Computed values

Cs3KRb2Te6 (Imm2); SevenNet-l3i5 (machine-learned potential) (remark: doubtful: it relaxed to a cell whose proportions differ from the given one's by over 8%); cell volume per atom 54.8 Å^3/atom